First-principles data

RPBE//r²SCAN+rVV10 run on initially unpassivated silver (100) surface with bromine adsorbed to an areal density of 12.0 atoms/nm², reaction Br(g) → Br(surface), simulation cell with a 1.33 nm² cross-section parallel to the surface (remark: r2SCAN+rVV10 missed its lab check; a rebuilt layer, which a real surface needn't reach) finished: mean reaction energy (from zero up to this coverage) = -1.95 eV
B2GP-PLYP-D3(BJ)//ωB97X-D3(BJ) run on gas-phase electron-impact dissociative ionization e + SiCl₂(NH₃) → SiCl(NH₃)⁺ + Cl + 2e (remark: not checked against measurements) finished: thermochemical threshold energy at 0 K = 10.54 eV
DD-r²SCAN run on beta-trisilicon tetranitride, interstitial C atom (Cᵢ), μ_tot(q = -1) = 1 μB, μ_tot(q = -2) = 0 μB, q = -1 in a metastable atomic configuration (remark: such values missed their lab check) finished: vertical emission energy if radiative (electron capture at charge -1) = 1.90 eV, vertical photoionization energy (electron release from charge -2) = 4.80 eV, vertical emission energy if radiative (hole capture at charge -2) = 2.15 eV, vertical photoionization energy (hole release from charge -1) = 5.05 eV
rev-vdW-DF2 run on Ru(0001) with adsorbed Ru(PF₂)(PF₃)₂ finished: shortest bond from adsorbate Ru to surface Ru = 2.55 Å, shortest bond from adsorbate P to surface Ru = 2.33 Å, longest Ru-P bond length within the adsorbate = 2.28 Å, longest F-P bond length within the adsorbate = 1.62 Å
DD-PBE0 on HSE06 geometries run on m-zirconium(IV) oxide, interstitial C atom (Cᵢ), charge -1, spin 1/2, about C1 symmetry, nucleus: Zr with 7 O at 2.13 to 2.33 Å and 1 C at 2.19 Å, 2.19 Å from the atom with the most spin (remark: this charge is never the stable one) finished: quadrupole coupling eQVzz/h of ⁹¹Zr = -20.9 MHz, net spin on the atom (in its Voronoi cell) = 0.027 electrons
HSE run on zinc telluride [F4̄3m], substitutional Ta on the Zn site (TaZn) finished: emission width at 300 K (hole capture at charge 0) = 0.27 eV
transition-state theory on r²SCAN+rVV10 (no better than guessing on published processes) run on clean TiN(100) versus amorphous SiO₂ with a surface OH density of 4.1 per nm², initial uptake of MoCl5 after the inhibitor HCOOH (100 Pa; a layer with a one-molecule gap in each cell wherever it stays), precursor partial pressure 10 Pa (remark: this method missed its lab check on sticking probabilities; first steps on ideal surfaces, not a film's selectivity; one patch of a glass that a learned potential made; the limits are for a further step that takes 1 s or no time; the slab has a lower form; this approach missed its lab check on selectivity; uptake on SiO2 may be too low; uptake on TiN(100) may be too high) finished: lower limit of log10 of the uptake rate on TiN(100) over that on SiO2 (250 °C) = 8.5, lower limit of log10 of the uptake rate on TiN(100) over that on SiO2 (400 °C) = 7.8, upper limit of log10 of the uptake rate on TiN(100) over that on SiO2 (250 °C) = 11.8, upper limit of log10 of the uptake rate on TiN(100) over that on SiO2 (400 °C) = 10.3
ωB97M-V//r²SCAN+rVV10 run on non-crystalline Al₂O₃ with 7.2 surface OH groups per square nanometer, MoO2Cl2 adsorbed on a full inhibitor layer of (dimethylamino)trimethylsilane (bound by SiMe3(NMe2) + H* → SiC3H9* + C2H7N; 2.7 per nm²), less one molecule per cell,, cell footprint 1.11 nm² (remark: not checked against measurements; one patch of a glass that a learned potential made; the slab has a lower form) finished: molecular adsorption energy (negative if bound) = -1.43 eV
r²SCAN+rVV10 run on wz-AlN:Ca,Ti with 8.33% Ca and 8.33% Ti as percentages of all cation sites, (0001) epitaxial film, -3% biaxial strain, alloy modeled by one Al₄₀Ca₄Ti₄N₄₈ SQS finished: density = 3.442 g/cm³, effective polar phonon frequency (perpendicular to c) = 659 cm-1, effective polar phonon frequency (along c) = 579 cm-1
DD-PBE0 run on F on O's site in amorphous In-Ga oxide (In:Ga = 2:1), mean over sites, Fermi level at the conduction band minimum, against ½F2 and ½O2 (remark: a learned potential made the glass; not checked against measurements; some of its traps are shallow in r2SCAN, and may ionise in a larger cell) finished: formation energy (charge -1) = 0.89 eV
r²SCAN+rVV10//rev-vdW-DF2 run on reaction 3 Rh(C2H4)2Cp(g) + 4 SiH4(g) → Rh3Si4(s) + 3 CpH(g) + 6 C2H4(g) + 13/2 H2(g) (remark: this method missed its lab check, putting depositions too far uphill) finished: electronic reaction energy = -4.45 eV, reaction free energy with each gas at 1 bar (200 °C) = -10.17 eV, reaction free energy with each gas at 1 bar (300 °C) = -11.30 eV, reaction free energy with each gas at 1 bar (400 °C) = -12.41 eV
a mean-field microkinetic model on r²SCAN+rVV10//rev-vdW-DF2 (worse than guessing on published processes) run on Ir(C₂H₄)₂(acac)/purge/H₂O₂/purge cycle for thermal ALD of Ir on Ir(111), doses: 10 Pa for 2 s then 100 Pa for 10 s, with 5 s purges, acac: acetylacetonate (remark: this model missed its lab check; the model has no sink for the precursor's carbon, so any that stays limits growth) finished: lowest temperature of the ALD window (scanned from 50 to 400 °C) = 175 °C
ωB97M-V//ωB97X-D3(BJ) run on gaseous SnH3(NEt2), name: (diethylamido)trihydridotin finished: change in the cation's energy on relaxing from the neutral's geometry = -0.56 eV
harmonic transition-state theory on r²SCAN+rVV10//rev-vdW-DF2 run on the reaction CH3C* + O* → CH2C* + OH* on Mo(321) (remark: the same calculation in rev-vdW-DF2 missed its lab check on barriers) finished: log10 of the forward rate constant in s⁻¹ (200 °C, per site at unit coverages) = 0.2, log10 of the forward rate constant in s⁻¹ (300 °C, per site at unit coverages) = 2.4, log10 of the forward rate constant in s⁻¹ (400 °C, per site at unit coverages) = 4.0, log10 of the backward rate constant in s⁻¹ (300 °C, per site at unit coverages) = 3.5
ωB97M-V/SMD//B3LYP-D4 run on aqueous reaction Si(OH)₂NH(SiH₂NH) (ring cluster model of silicon nitride) + HF with Si–N cleavage at Si(OH)₂-NH, with 3 extra explicit water molecules and 1 M etchant, via an associative route other than the lowest route identified (remark: this method missed its lab check; ωB97M-V's Si-N barriers are far below those from measured etch rates) finished: Gibbs energy barrier at 25 °C (largest rise from the reactants or any minimum reached first) = 25.6 kJ/mol
r²SCAN run on C [Fd-3m], in tension along [211], other stresses relaxed finished: lowest phonon frequency (over a small supercell's wavevectors without the translations, negative if imaginary, at 12.5% tensile strain) = 14.29 THz
r²SCAN run on ruthenium monoaluminide [Pm3̄m], Al vacancy at an APB lying on the (110) plane, 1/2[11̄1] shift, after a sideways translation away from the ideal geometry (remark: this method probably overstates the magnetism) finished: relaxation volume (far from the fault) = -4.5 Å³
optB88-vdW//rev-vdW-DF2 run on Ni(111) with adsorbed CH₃N(CH₂)CH₂ (remark: the same calculation in rev-vdW-DF2 missed its lab check) finished: formation energy (against CH4(g), NH3(g) and H2(g)) = 2.54 eV
scalar-relativistic LDA run on neutral Sc atom interacting with a neutral Se atom in vacuum, lowest electronic state found, relative to the separated-atom limit (remark: not checked against measurements) finished: interaction energy (0.25 Å apart) = 7760.4 eV, interaction energy (0.3 Å apart) = 5047.1 eV, interaction energy (0.35 Å apart) = 3477.6 eV, interaction energy (0.4 Å apart) = 2486.1 eV, interaction energy (0.45 Å apart) = 1749.3 eV, interaction energy (0.5 Å apart) = 1252.5 eV
r²SCAN run on amorphous ternary oxide containing indium and gallium in a mole ratio of 1 to 1, Ga atom (bonded to 4 O at 1.85 to 1.88 Å), non-defective cell, melt-quench realization 3 (remark: such values missed their lab check; a learned potential made the glass) finished: quadrupole coupling C_Q of ⁷¹Ga = 11.3 MHz, field-gradient asymmetry η = 0.84
HSE06 on r²SCAN geometries run on amorphous ternary oxide containing gallium and zinc in a mole ratio of 1 to 2, Zn atom (bonded to 3 O and 1 H; to 4 O without the defect; 1.69 Å from the defect) at an O vacancy holding one H (charge -1; as H on metal; the missing O was bonded to 4 Zn; nearest metals Zn at 1.6 Å, Zn at 1.8 Å, Zn at 1.9 Å, Zn at 2.1 Å and Zn at 2.9 Å) (remark: such values missed their lab check; a learned potential made the glass; it may ionize in a larger cell; metals trap two of the electrons, and in HSE06 such forms are almost never as stable as charge +1) finished: quadrupole coupling C_Q of ⁶⁷Zn = 20.1 MHz
HSE06-D3//r²SCAN+rVV10 run on TiCl₄ adsorbate on a fluorinated wurtzite-type ZnO(101̄0) slab, 11.9 F atoms/nm², molecular adsorbate, areal density 0.75 nm⁻² (remark: not checked against measurements; partly dissociated, with a bond stretched by over 18%; the surface is metastable, as it has a lower form; at best metastable, as a reacted form is lower in r2SCAN+rVV10; a bond of the surface opens) finished: adsorption energy (negative if bound) = -1.63 eV
RPBE run on nickel disilicide [Fm3̄m], substitutional Al on the Ni site (AlNi) (remark: not checked against measurements; the real crystal may never be dilute in its defects) finished: formation energy relative to that of Al's most stable site (extreme Ni-rich limit, where a native defect costs no energy) = 2.59 eV, formation energy relative to that of Al's most stable site (extreme Si-rich limit, where a native defect costs no energy) = 0.62 eV, formation energy relative to that of Al's most stable site (chemical potentials midway between their two extremes) = 1.61 eV
r²SCAN run on amorphous In-Zn oxide (In:Zn = 1:3), Zn atom (bonded to 4 O; 2.86 Å from the defect) at interstitial H (charge +1; as a hydroxyl; nearest metals Zn at 2.4 Å, Zn at 2.4 Å, Zn at 2.5 Å, Zn at 2.9 Å and Zn at 2.9 Å) (remark: not checked against measurements; a learned potential made the glass; without the cell's charged background, about 0.2 eV higher per unit of positive charge; with the core hole its sign may differ) finished: initial-state Zn 1s binding-energy shift (relative to its element's mean in the defect-free film) = 0.50 eV, initial-state Zn 1s binding-energy shift (relative to the same atom without the defect) = 0.11 eV